Calculated properties

[r2SCAN+rVV10] (100) ScF₃ at the fivefold site, reaction ScBr* + F* + HBr(g) → ScBr2* + HF(g) at a top Sc atom (originally bonded to 5 F), periodic surface cell, 1.62 nm² in area (remark: not checked against measurements; a state may be metastable): ligand-uptake reaction energy = 0.02 eV
[r2SCAN] hafnium oxide (P2₁/c, No. 14), tensile loading ∥ [101̄], lateral and shear stresses relaxed, baddeleyite structure, a < b < c, monoclinic angle β = 100°: stiffness of the softest long-wavelength acoustic mode at a tensile strain of 10% = 27.6 GPa
[r2SCAN+rVV10] a single Ag adatom at a B step (with a triangular microfacet) of Co(0001) (remark: this method missed its lab check on metal adatoms): E_ads(step foot) relative to the gas-phase atom (negative = exothermic) = -3.205 eV
[r2SCAN+rVV10] HF adsorbed on GaN(10-10), with one OH on each top Ga and one H on each top N, coverage 1.01 per nm², intact: Q_Bader(adsorbate), net = -0.09 e, vacuum energy level shift on adsorption = 0.29 eV